Relaxed structures from a DFT study of a neutral Mg atom on Ga's site in clean GaAs(001)-c(4×4)β

They can include metastable forms and reference structures, such as a clean host or a free molecule. Learned potentials proposed many of the starting structures, and made any amorphous part.

A slab (As62Ga47H12Mg), relaxed in r2SCAN+rVV10 with the first 28 atoms held:
122
Lattice="11.2954 0 0 0 11.2954 0 0 0 32.5" pbc="T T F"
H 3.413 0.589 6
H 9.061 0.589 6
H 5.058 2.235 6
H 10.706 2.235 6
H 0.589 3.413 6
H 6.237 3.413 6
H 3.413 6.237 6
H 9.061 6.237 6
H 5.058 7.882 6
H 10.706 7.882 6
H 0.589 9.061 6
H 6.237 9.061 6
As 4.236 1.412 6.994
As 9.883 1.412 6.994
As 1.412 4.236 6.994
As 7.06 4.236 6.994
As 4.236 7.06 6.994
As 9.883 7.06 6.994
As 1.412 9.883 6.994
As 7.06 9.883 6.994
Ga 0 0 8.406
Ga 5.648 0 8.406
Ga 2.824 2.824 8.406
Ga 8.472 2.824 8.406
Ga 0 5.648 8.406
Ga 5.648 5.648 8.406
Ga 2.824 8.472 8.406
Ga 8.472 8.472 8.406
As 1.417 1.38 9.822
As 7.072 1.361 9.811
As 4.202 4.24 9.831
As 9.863 4.24 9.807
As 1.403 7.027 9.812
As 7.065 7.027 9.823
As 4.197 9.908 9.804
As 9.85 9.887 9.828
Ga 5.65 2.786 11.208
Ga 11.272 2.801 11.215
Ga 11.264 8.439 11.225
Ga 5.593 8.454 11.194
Ga 2.758 5.614 11.262
Ga 8.416 5.564 11.253
Ga 2.767 11.241 11.268
Ga 8.411 11.231 11.279
As 4.202 1.376 12.64
As 9.865 1.37 12.64
As 7.048 4.143 12.634
As 9.835 7.016 12.641
As 4.163 7.077 12.584
As 1.363 4.183 12.678
As 1.353 9.845 12.678
As 7.001 9.815 12.676
Ga 8.454 2.785 14.048
Ga 2.802 8.438 14.046
Ga 2.783 2.765 14.09
Mg 5.613 5.64 14.079
Ga 11.241 5.61 14.077
Ga 8.443 8.427 14.095
Ga 5.599 11.252 14.075
Ga 11.258 11.271 14.071
As 1.368 1.36 15.506
As 7.024 1.378 15.467
As 4.152 4.149 15.517
As 9.834 4.204 15.519
As 1.388 7.015 15.466
As 4.204 9.835 15.519
As 9.857 9.858 15.475
As 7.081 7.071 15.573
Ga 5.581 2.767 16.882
Ga 11.264 2.791 16.926
Ga 2.768 5.571 16.887
Ga 11.28 8.438 16.869
Ga 2.79 11.256 16.932
Ga 8.437 11.27 16.877
Ga 8.445 5.646 16.961
Ga 5.655 8.445 16.954
As 9.85 1.347 18.325
As 4.203 1.386 18.349
As 6.998 4.162 18.309
As 4.169 6.995 18.304
As 9.913 7.051 18.343
As 1.35 9.844 18.33
As 7.054 9.905 18.349
As 1.389 4.196 18.355
Ga 8.427 2.765 19.715
Ga 5.528 5.525 19.709
Ga 2.772 8.42 19.715
Ga 8.529 8.522 19.723
Ga 2.788 2.781 19.793
Ga 11.292 5.618 19.752
Ga 5.62 11.289 19.752
Ga 11.262 11.259 19.787
As 7.027 7.021 20.909
As 9.908 4.129 21.081
As 4.133 9.903 21.081
As 1.376 1.37 21.195
As 7.031 1.385 21.203
As 1.392 7.025 21.203
As 4.168 4.163 21.301
As 9.889 9.885 21.308
Ga 8.428 5.609 22.247
Ga 5.617 8.426 22.246
Ga 11.263 2.778 22.639
Ga 2.781 11.256 22.64
Ga 8.543 0.167 22.697
Ga 5.509 2.589 22.698
Ga 2.595 5.503 22.698
Ga 0.172 8.54 22.696
As 7.083 4.327 23.795
As 9.724 6.961 23.781
As 4.334 7.078 23.793
As 6.966 9.719 23.783
As 4.11 1.28 24.231
As 9.941 1.466 24.239
As 1.286 4.105 24.231
As 1.471 9.935 24.241
As 6.126 6.121 25.247
As 7.939 7.932 25.235
As 8.821 3.401 25.311
As 10.652 5.233 25.306
As 3.406 8.813 25.31
As 5.236 10.646 25.306

A slab (As62Ga47H12Mg), relaxed in r2SCAN+rVV10 with the first 28 atoms held:
122
Lattice="11.2954 0 0 0 11.2954 0 0 0 32.5" pbc="T T F"
H 3.413 0.589 6
H 9.061 0.589 6
H 5.058 2.235 6
H 10.706 2.235 6
H 0.589 3.413 6
H 6.237 3.413 6
H 3.413 6.237 6
H 9.061 6.237 6
H 5.058 7.882 6
H 10.706 7.882 6
H 0.589 9.061 6
H 6.237 9.061 6
As 4.236 1.412 6.994
As 9.883 1.412 6.994
As 1.412 4.236 6.994
As 7.06 4.236 6.994
As 4.236 7.06 6.994
As 9.883 7.06 6.994
As 1.412 9.883 6.994
As 7.06 9.883 6.994
Ga 0 0 8.406
Ga 5.648 0 8.406
Ga 2.824 2.824 8.406
Ga 8.472 2.824 8.406
Ga 0 5.648 8.406
Ga 5.648 5.648 8.406
Ga 2.824 8.472 8.406
Ga 8.472 8.472 8.406
As 1.416 1.379 9.825
As 7.084 1.374 9.809
As 4.202 4.24 9.831
As 9.833 4.248 9.805
As 1.416 7.039 9.813
As 7.063 7.027 9.82
As 4.204 9.875 9.806
As 9.851 9.889 9.828
Ga 5.631 2.768 11.206
Ga 11.258 2.827 11.199
Ga 5.616 8.44 11.213
Ga 11.274 8.448 11.225
Ga 2.738 5.592 11.266
Ga 8.407 5.589 11.265
Ga 2.79 11.231 11.253
Ga 8.418 11.24 11.278
As 4.247 1.328 12.588
As 9.858 1.387 12.641
As 1.308 4.218 12.638
As 4.201 7.022 12.639
As 9.831 7.034 12.638
As 7.002 4.187 12.675
As 1.368 9.844 12.679
As 7.014 9.813 12.675
Ga 11.232 5.617 14.048
Ga 5.602 11.249 14.047
Mg 2.792 2.765 14.077
Ga 8.445 2.792 14.075
Ga 5.616 5.632 14.091
Ga 2.803 8.434 14.077
Ga 8.435 8.422 14.071
Ga 11.249 11.267 14.093
As 7.013 1.375 15.467
As 9.845 4.202 15.519
As 4.244 4.254 15.523
As 1.376 7.011 15.468
As 7.034 7.032 15.511
As 9.831 9.838 15.474
As 4.193 9.855 15.518
As 1.32 1.323 15.563
Ga 5.616 2.811 16.883
Ga 11.246 2.758 16.944
Ga 2.802 5.615 16.891
Ga 8.425 5.611 16.941
Ga 5.612 8.434 16.933
Ga 11.273 8.439 16.87
Ga 2.748 11.246 16.949
Ga 8.431 11.271 16.875
As 4.195 1.409 18.314
As 1.403 4.197 18.32
As 7.014 4.163 18.347
As 4.162 7.02 18.342
As 9.882 7.047 18.315
As 7.042 9.883 18.32
As 9.82 1.344 18.351
As 1.338 9.823 18.356
Ga 5.523 5.53 19.721
Ga 11.287 5.612 19.716
Ga 8.517 8.518 19.715
Ga 5.606 11.293 19.714
Ga 2.784 2.785 19.782
Ga 8.424 2.758 19.753
Ga 2.757 8.426 19.753
Ga 11.25 11.257 19.792
As 7.022 7.026 20.918
As 9.92 4.135 21.082
As 4.13 9.925 21.082
As 1.372 1.375 21.188
As 7.008 1.371 21.202
As 1.368 7.012 21.203
As 4.158 4.162 21.301
As 9.875 9.879 21.306
Ga 8.431 5.611 22.246
Ga 5.609 8.438 22.245
Ga 11.265 2.779 22.641
Ga 2.775 11.269 22.642
Ga 8.528 0.16 22.695
Ga 5.493 2.583 22.698
Ga 2.58 5.497 22.699
Ga 0.156 8.534 22.694
As 7.077 4.322 23.783
As 9.715 6.959 23.79
As 4.319 7.081 23.78
As 6.955 9.72 23.792
As 4.096 1.286 24.244
As 9.931 1.464 24.23
As 1.282 4.1 24.243
As 1.46 9.934 24.231
As 6.109 6.115 25.232
As 7.922 7.925 25.24
As 8.81 3.397 25.305
As 10.642 5.227 25.311
As 3.391 8.81 25.305
As 5.22 10.644 25.311

A slab (As62Ga47H12Mg, net moment 0.8 μB), relaxed in r2SCAN+rVV10 with the first 28 atoms held:
122
Lattice="11.2954 0 0 0 11.2954 0 0 0 32.5" pbc="T T F"
H 3.413 0.589 6
H 9.061 0.589 6
H 5.058 2.235 6
H 10.706 2.235 6
H 0.589 3.413 6
H 6.237 3.413 6
H 3.413 6.237 6
H 9.061 6.237 6
H 5.058 7.882 6
H 10.706 7.882 6
H 0.589 9.061 6
H 6.237 9.061 6
As 4.236 1.412 6.994
As 9.883 1.412 6.994
As 1.412 4.236 6.994
As 7.06 4.236 6.994
As 4.236 7.06 6.994
As 9.883 7.06 6.994
As 1.412 9.883 6.994
As 7.06 9.883 6.994
Ga 0 0 8.406
Ga 5.648 0 8.406
Ga 2.824 2.824 8.406
Ga 8.472 2.824 8.406
Ga 0 5.648 8.406
Ga 5.648 5.648 8.406
Ga 2.824 8.472 8.406
Ga 8.472 8.472 8.406
As 1.421 1.374 9.815
As 7.07 1.375 9.82
As 4.2 4.247 9.818
As 9.847 4.245 9.815
As 1.422 7.023 9.82
As 7.067 7.022 9.812
As 4.198 9.893 9.815
As 9.847 9.893 9.82
Ga 5.616 2.792 11.206
Ga 11.261 2.788 11.199
Ga 5.611 8.433 11.196
Ga 11.261 8.437 11.207
Ga 2.758 5.581 11.269
Ga 8.398 5.577 11.257
Ga 2.753 11.227 11.261
Ga 8.403 11.226 11.27
As 4.191 1.372 12.618
As 9.845 1.374 12.625
As 4.2 7.021 12.627
As 9.831 7.014 12.616
As 1.353 4.169 12.659
As 7.003 4.178 12.668
As 1.356 9.823 12.666
As 6.995 9.811 12.658
Ga 11.229 5.599 14.042
Ga 5.584 11.245 14.043
Ga 2.784 2.767 14.063
Ga 8.44 2.777 14.068
Ga 5.597 5.611 14.068
Ga 2.794 8.423 14.068
Ga 8.419 8.402 14.061
Ga 11.244 11.258 14.06
As 7.015 1.344 15.437
As 1.352 7.003 15.434
As 9.83 9.831 15.448
As 1.372 1.359 15.48
As 4.188 4.19 15.465
As 9.853 4.189 15.485
As 7.015 7.003 15.494
As 4.19 9.852 15.484
Ga 5.62 2.763 16.857
Ga 11.265 2.772 16.915
Ga 2.758 5.614 16.861
Ga 8.422 5.578 16.915
Ga 5.586 8.421 16.907
Ga 11.254 8.425 16.854
Ga 8.424 11.245 16.863
Ga 2.773 11.253 16.921
As 9.857 1.31 18.296
As 4.187 1.4 18.31
As 7.038 4.12 18.266
As 1.412 4.172 18.316
As 4.135 7.022 18.257
As 9.869 7.027 18.288
As 1.32 9.841 18.301
As 7.038 9.852 18.294
Ga 8.42 2.724 19.664
Mg 5.429 5.424 19.745
Ga 11.268 5.587 19.691
Ga 2.734 8.402 19.659
Ga 8.52 8.506 19.714
Ga 5.6 11.259 19.69
Ga 2.762 2.746 19.817
Ga 11.242 11.231 19.772
As 7.05 7.02 20.878
As 9.898 4.093 21.04
As 4.116 9.872 21.035
As 1.342 1.324 21.185
As 7 1.35 21.154
As 1.374 6.976 21.154
As 9.879 9.859 21.279
As 4.068 4.047 21.415
Ga 8.412 5.584 22.203
Ga 5.603 8.387 22.199
Ga 8.5 0.124 22.648
Ga 11.227 2.745 22.62
Ga 0.14 8.473 22.644
Ga 2.761 11.206 22.612
Ga 5.466 2.503 22.699
Ga 2.516 5.436 22.703
As 7.051 4.274 23.738
As 4.3 7.018 23.735
As 9.705 6.905 23.774
As 6.936 9.674 23.768
As 4.109 1.175 24.234
As 9.886 1.425 24.199
As 1.208 4.074 24.25
As 1.456 9.852 24.189
As 6.086 6.059 25.186
As 7.906 7.879 25.194
As 8.753 3.342 25.278
As 10.581 5.177 25.317
As 3.369 8.725 25.272
As 5.206 10.552 25.307

A slab (As62Ga47H12Mg), relaxed in r2SCAN+rVV10 with the first 28 atoms held:
122
Lattice="11.2954 0 0 0 11.2954 0 0 0 32.5" pbc="T T F"
H 3.413 0.589 6
H 9.061 0.589 6
H 5.058 2.235 6
H 10.706 2.235 6
H 0.589 3.413 6
H 6.237 3.413 6
H 3.413 6.237 6
H 9.061 6.237 6
H 5.058 7.882 6
H 10.706 7.882 6
H 0.589 9.061 6
H 6.237 9.061 6
As 4.236 1.412 6.994
As 9.883 1.412 6.994
As 1.412 4.236 6.994
As 7.06 4.236 6.994
As 4.236 7.06 6.994
As 9.883 7.06 6.994
As 1.412 9.883 6.994
As 7.06 9.883 6.994
Ga 0 0 8.406
Ga 5.648 0 8.406
Ga 2.824 2.824 8.406
Ga 8.472 2.824 8.406
Ga 0 5.648 8.406
Ga 5.648 5.648 8.406
Ga 2.824 8.472 8.406
Ga 8.472 8.472 8.406
As 1.422 1.374 9.817
As 7.065 1.382 9.815
As 4.206 4.24 9.818
As 9.847 4.244 9.819
As 1.414 7.026 9.816
As 7.068 7.023 9.819
As 4.199 9.893 9.816
As 9.851 9.885 9.818
Ga 5.623 2.796 11.22
Ga 11.265 2.791 11.206
Ga 2.758 5.584 11.25
Ga 5.614 8.442 11.204
Ga 11.259 8.432 11.221
Ga 8.407 11.232 11.25
Ga 8.406 5.582 11.269
Ga 2.76 11.229 11.267
As 4.198 1.368 12.634
As 9.847 1.36 12.613
As 4.182 7.026 12.61
As 9.839 7.014 12.642
As 6.997 9.84 12.65
As 1.367 4.176 12.653
As 7.007 4.182 12.681
As 1.358 9.823 12.673
Ga 2.788 2.772 14.067
Ga 8.471 2.774 14.063
Ga 5.592 5.646 14.055
Ga 11.242 5.576 14.065
Ga 2.795 8.421 14.076
Ga 8.402 8.425 14.057
Ga 5.597 11.252 14.076
Ga 11.245 11.26 14.067
As 6.98 7.049 15.45
As 1.384 1.352 15.489
As 7.022 1.373 15.466
As 4.198 4.196 15.463
As 9.874 4.155 15.47
As 1.363 7.009 15.466
As 4.182 9.849 15.511
As 9.835 9.834 15.463
Ga 5.589 2.764 16.891
Ga 11.266 2.772 16.895
Ga 2.771 5.592 16.875
Ga 5.615 8.422 16.903
Ga 11.274 8.449 16.891
Ga 2.775 11.254 16.931
Ga 8.435 11.257 16.875
Mg 8.417 5.612 16.969
As 9.842 1.346 18.315
As 4.178 1.388 18.325
As 1.391 4.191 18.321
As 4.169 6.987 18.307
As 1.35 9.855 18.33
As 7.045 9.863 18.311
As 6.929 4.102 18.378
As 9.93 7.105 18.371
Ga 8.394 2.733 19.728
Ga 5.497 5.491 19.736
Ga 0 5.64 19.727
Ga 2.76 8.413 19.713
Ga 8.542 8.532 19.736
Ga 5.616 11.272 19.712
Ga 2.772 2.783 19.787
Ga 11.246 11.26 19.787
As 7.017 7.014 20.895
As 9.904 4.128 21.049
As 4.133 9.899 21.065
As 7.019 1.339 21.21
As 1.363 1.372 21.19
As 1.396 7.012 21.21
As 4.133 4.153 21.326
As 9.878 9.898 21.326
Ga 8.424 5.602 22.23
Ga 5.612 8.416 22.241
Ga 11.243 2.785 22.628
Ga 2.773 11.252 22.625
Ga 8.529 0.153 22.725
Ga 5.499 2.572 22.687
Ga 2.578 5.498 22.725
Ga 0.159 8.528 22.687
As 7.077 4.315 23.777
As 9.712 6.95 23.778
As 4.325 7.072 23.792
As 6.956 9.702 23.793
As 4.101 1.266 24.223
As 9.932 1.472 24.238
As 1.261 4.095 24.24
As 1.465 9.926 24.225
As 6.114 6.099 25.237
As 7.926 7.911 25.237
As 8.801 3.396 25.31
As 10.631 5.227 25.311
As 3.391 8.806 25.308
As 5.221 10.636 25.306

A slab (As62Ga47H12Mg), relaxed in r2SCAN+rVV10 with the first 28 atoms held:
122
Lattice="11.2954 0 0 0 11.2954 0 0 0 32.5" pbc="T T F"
H 3.413 0.589 6
H 9.061 0.589 6
H 5.058 2.235 6
H 10.706 2.235 6
H 0.589 3.413 6
H 6.237 3.413 6
H 3.413 6.237 6
H 9.061 6.237 6
H 5.058 7.882 6
H 10.706 7.882 6
H 0.589 9.061 6
H 6.237 9.061 6
As 4.236 1.412 6.994
As 9.883 1.412 6.994
As 1.412 4.236 6.994
As 7.06 4.236 6.994
As 4.236 7.06 6.994
As 9.883 7.06 6.994
As 1.412 9.883 6.994
As 7.06 9.883 6.994
Ga 0 0 8.406
Ga 5.648 0 8.406
Ga 2.824 2.824 8.406
Ga 8.472 2.824 8.406
Ga 0 5.648 8.406
Ga 5.648 5.648 8.406
Ga 2.824 8.472 8.406
Ga 8.472 8.472 8.406
As 1.436 1.374 9.805
As 7.064 1.378 9.828
As 4.184 4.248 9.813
As 9.85 4.241 9.824
As 1.416 7.026 9.826
As 7.064 7.039 9.807
As 4.203 9.889 9.82
As 9.852 9.875 9.814
Ga 5.613 2.824 11.207
Ga 11.277 2.77 11.196
Ga 5.624 8.449 11.212
Ga 11.265 8.438 11.225
Ga 2.756 5.588 11.278
Ga 8.387 5.592 11.253
Ga 2.771 11.238 11.267
Ga 8.437 11.233 11.261
As 9.897 1.341 12.587
As 4.205 1.374 12.639
As 6.968 4.222 12.635
As 4.192 7.044 12.637
As 9.84 7.011 12.641
As 1.341 4.18 12.678
As 1.379 9.819 12.677
As 7.004 9.836 12.674
Ga 5.604 5.629 14.039
Ga 11.263 11.269 14.036
Ga 2.787 2.777 14.066
Mg 8.469 2.797 14.088
Ga 11.244 5.619 14.101
Ga 2.807 8.435 14.077
Ga 8.435 8.424 14.068
Ga 5.59 11.25 14.096
As 6.971 1.33 15.52
As 1.367 1.378 15.496
As 4.202 4.202 15.464
As 1.387 7.034 15.477
As 7.026 7.013 15.5
As 4.187 9.837 15.528
As 9.84 9.861 15.462
As 9.894 4.262 15.595
Ga 5.59 2.761 16.881
Ga 11.287 2.817 16.946
Ga 2.784 5.599 16.875
Ga 5.632 8.425 16.933
Ga 11.262 8.459 16.867
Ga 2.774 11.274 16.93
Ga 8.414 11.257 16.885
Ga 8.45 5.643 16.96
As 9.85 1.348 18.313
As 4.177 1.414 18.348
As 6.994 4.17 18.308
As 4.171 6.998 18.315
As 9.883 7.085 18.341
As 1.339 9.857 18.329
As 7.052 9.864 18.343
As 1.434 4.203 18.358
Ga 8.429 2.765 19.704
Ga 5.532 5.526 19.718
Ga 11.289 5.629 19.716
Ga 2.761 8.433 19.711
Ga 5.614 11.289 19.715
Ga 2.792 2.791 19.824
Ga 8.525 8.529 19.754
Ga 11.253 11.272 19.788
As 7.024 7.02 20.925
As 9.913 4.138 21.061
As 4.131 9.916 21.07
As 1.368 1.378 21.202
As 7.025 1.381 21.183
As 1.379 7.031 21.19
As 4.175 4.173 21.318
As 9.888 9.9 21.319
Ga 8.436 5.608 22.249
Ga 5.609 8.436 22.245
Ga 11.255 2.79 22.635
Ga 2.78 11.263 22.637
Ga 8.535 0.179 22.696
Ga 5.516 2.587 22.694
Ga 2.587 5.516 22.694
Ga 0.17 8.545 22.695
As 7.091 4.324 23.797
As 9.724 6.966 23.783
As 4.325 7.09 23.791
As 6.962 9.727 23.783
As 4.111 1.284 24.226
As 9.935 1.479 24.235
As 1.281 4.114 24.227
As 1.47 9.941 24.238
As 6.119 6.122 25.236
As 7.933 7.936 25.23
As 8.822 3.41 25.321
As 10.653 5.24 25.31
As 3.402 8.821 25.313
As 5.233 10.65 25.307
